Calculated properties

crystal, symmetry, system, functional, remark, result
MgPd5P, #123, -, LAK, doubtful, electronic density of states near the Fermi level (within about 0.2 eV) 0.271 states/eV per atom
CoAgSi2, #31, on the lattice of CoAgGe2, PBEsol, -, electronic density of states near the Fermi level (within about 0.2 eV) 0.406 states/eV per atom
Si2CGe, P3m1, -, LAK, -, electronic density of states near the Fermi level (within about 0.2 eV) 0.139 states/eV per atom
GeSb2Se4, #166, -, PBEsol, doubtful, electronic density of states near the Fermi level (within about 0.2 eV) 0.351 states/eV per atom
W4GaAlC2, P-6m2, on the lattice of Cr4GaAlC2, PBE, -, electronic density of states near the Fermi level (within about 0.2 eV) 0.451 states/eV per atom
In, Fm-3m, -, PBEsol, -, electronic density of states near the Fermi level (within about 0.2 eV) 0.427 states/eV per atom; mean carrier speed at the Fermi energy 15.01 10⁵ m/s; elastic stiffness coefficient c11 44.10 GPa; elastic stiffness coefficient c12 44.96 GPa; elastic stiffness coefficient c44 10.85 GPa
β-LiAl, Fd-3m, -, WC, -, electronic density of states near the Fermi level (within about 0.2 eV) 0.193 states/eV per atom; mean carrier speed at the Fermi energy 5.358 10⁵ m/s
Li2AgSn, #216, at 20 GPa, PBEsol+D3(BJ), -, electronic density of states near the Fermi level (within about 0.2 eV) 0.202 states/eV per atom; mean carrier speed at the Fermi energy 11.79 10⁵ m/s
Co2NiCu, Pmm2, -, PBEsol, -, electronic density of states near the Fermi level (within about 0.2 eV) 1.056 states/eV per atom; mean carrier speed at the Fermi energy 2.571 10⁵ m/s; spin polarization near EF -70.21 %; maximum local spin moment 1.627 μB
W3Pt, #221, -, PBE, -, electronic density of states near the Fermi level (within about 0.2 eV) 0.768 states/eV per atom; mean carrier speed at the Fermi energy 6.055 10⁵ m/s; Hill shear modulus 121.5 GPa; aggregate Young's modulus Y (VRH) 321.0 GPa; elastic stiffness coefficient c11 386.1 GPa; elastic stiffness coefficient c12 256.2 GPa
simple cubic Sb, -, -, PBEsol+D3(BJ), doubtful, electronic density of states near the Fermi level (within about 0.2 eV) 0.455 states/eV per atom
BaLaTi2O6, #225, -, PBE, -, electronic density of states near the Fermi level (within about 0.2 eV) 0.250 states/eV per atom
Fe2CoNi, #123, -, LDA, -, electronic density of states near the Fermi level (within about 0.2 eV) 1.156 states/eV per atom; mean carrier speed at the Fermi energy 2.399 10⁵ m/s; spin polarization near EF -74.10 %; maximum local spin moment 2.586 μB
GaAlNSb, R3m, -, PBE, -, electronic density of states near the Fermi level (within about 0.2 eV) 0.335 states/eV per atom
LaIrSi3, #107, -0.75% biaxial strain in the (110) plane, SCAN, -, electronic density of states near the Fermi level (within about 0.2 eV) 0.304 states/eV per atom
WPtS4, #10, on the lattice of WPtSe4, r2SCAN+rVV10, -, electronic density of states near the Fermi level (within about 0.2 eV) 0.450 states/eV per atom